r2SCAN run on α-manganese telluride finished: theoretical band gap = 0.83 eV [lab value: optical gap = 1.3 eV (NiAs type, approximate value)]
r2SCAN run on Nb6Si (C2/m) finished: theoretical band gap = 0.00 eV
r2SCAN run on hexagonal magnesium nickel molybdenum nitride Mg3NiMo4N8 (No. 194) finished: theoretical band gap = 0.25 eV
r²SCAN+rVV10 run on orthorhombic copper indium telluride CuIn3Te5 (No. 43) finished: theoretical band gap = 0.63 eV
r2SCAN run on rhombohedral Pb2ScSbO6 (lead scandium antimonate) (No. 146) finished: theoretical band gap = 3.45 eV
r²SCAN+rVV10 run on orthorhombic tin oxide Sn3O5 (No. 71) finished: theoretical band gap = 0.16 eV
HSE06 run on monoclinic Si3B10C (No. 8) finished: theoretical band gap = 2.35 eV
HSE06 run on triclinic K14(TeSe2)(PO4)4 (No. 1) finished: theoretical band gap = 1.60 eV
r2SCAN run on triclinic Be6P3N (No. 1) finished: theoretical band gap = 1.29 eV
HSE06 run on BaCa2MnPHF4 (R3m) finished: theoretical band gap = 2.63 eV
r²SCAN+rVV10 run on monoclinic magnesium silver antimonide Mg3AgSb3 (No. 8) finished: theoretical band gap = 0.00 eV
r²SCAN+rVV10 run on trigonal Ti2VTeSe4 (No. 143) finished: theoretical band gap = 0.00 eV